Computed values

1T-titanium disulphide, cerium replacing titanium, sublattice concentration 1/9 | sX-LDA | calculated largest energy gap near the Fermi level 0.787 eV | calculated gap between the highest occupied and lowest unoccupied levels 0.787 eV; vs expt.: undoped TiS2 (C6, P-3m1): optical gap 0.7 eV (298 K, Ti1+xS2, x near 0)
Cs2SnCl6 in P-3m1, neutral Sn interstitial, 27-atom cell | HSE06 | calculated largest energy gap near the Fermi level 2.802 eV | calculated gap between the highest occupied and lowest unoccupied levels 2.802 eV; vs expt.: undoped Cs2SnCl6 (vacancy-ordered double perovskite, Fm-3m): band gap 3.9 eV
tetragonal zircon bismuth vanadium tetraoxide | r²SCAN+rVV10 | calculated largest energy gap near the Fermi level 2.985 eV | calculated gap between the highest occupied and lowest unoccupied levels 2.985 eV
InGa₅Al₂P₈ in Pm, #6, neutral indium on the gallium site (site 4 of 5), supercell size: 32 atoms | M06-SX | calculated largest energy gap near the Fermi level 2.137 eV | calculated gap between the highest occupied and lowest unoccupied levels 2.137 eV
YScAl₂N₄ in C2/m, #12, neutral yttrium on the scandium site, supercell size: 32 atoms | DSH | calculated largest energy gap near the Fermi level 2.170 eV | calculated gap between the highest occupied and lowest unoccupied levels 2.170 eV
ordered In₀.₇₅Al₀.₂₅N in Pm, #6, neutral aluminum vacancy (site 1 of 2), supercell size: 32 atoms | r2SCAN | calculated largest energy gap near the Fermi level 0.363 eV | calculated gap between the highest occupied and lowest unoccupied levels 0.363 eV
thortveitite-type indium digermanate in C2/m, #12, palladium replacing germanium, sublattice concentration 1/6 | optB88-vdW | calculated largest energy gap near the Fermi level 0.582 eV | calculated gap between the highest occupied and lowest unoccupied levels 0.582 eV; vs expt.: undoped In2Ge2O7 (C2/m): band gap 4.43 eV
gallium(III) antimonide (GaSb), bromine replacing antimony, sublattice concentration 1/16 | HSE06 | calculated largest energy gap near the Fermi level 0.373 eV | calculated gap between the highest occupied and lowest unoccupied levels 0.000 eV; vs expt.: undoped GaSb (sphalerite, F-43m): band gap 0.72 eV (at Γ)
Mg3Zn3S4Se2 in Cm | r²SCAN+rVV10 | calculated largest energy gap near the Fermi level 2.788 eV | calculated gap between the highest occupied and lowest unoccupied levels 2.788 eV
dimagnesium silicate (Mg₂SiO₄) in Cmc2₁, #36, niobium replacing silicon, sublattice concentration 1/6 | r2SCAN (remark: doubtful) | calculated largest energy gap near the Fermi level 2.390 eV; vs expt.: undoped Mg2SiO4 (forsterite, Pnma): band gap 7.8 eV
stannite Cu2ZnGeS4 in I-42m, V substituting for Ge, 1 in 4 | r²SCAN+rVV10 | calculated largest energy gap near the Fermi level 0.389 eV | calculated gap between the highest occupied and lowest unoccupied levels 0.213 eV; vs expt.: undoped Cu2ZnGeS4 (stannite, I-42m): band gap 2.25 eV (300 K, direct)
BeCu₂Cl₄ in I-42m, #121, neutral copper vacancy, supercell size: 35 atoms | PBEsol+D3(BJ) | calculated largest energy gap near the Fermi level 2.489 eV | calculated gap between the highest occupied and lowest unoccupied levels 0.000 eV